compound	space group	theory	shear modulus (Hill average) [GPa]	Young's modulus (Hill average) [GPa]	elastic constant C11 [GPa]	elastic constant C12 [GPa]	elastic constant C13 [GPa]	elastic constant C33 [GPa]
Ti3WRu2	P4/mmm	PET-MAD-S 1.6 (machine-learned potential)	78.92	205.1	313.6	111.2	86.07	338.3